| Crystal | Symmetry | Case | Theory | Theoretical electronic band gap [eV] |
|---|---|---|---|---|
| CaMg2Bi2 | P-3m1 | +1.5% biaxial strain in the (0001) plane, other dimensions held | HSE | 0.86 |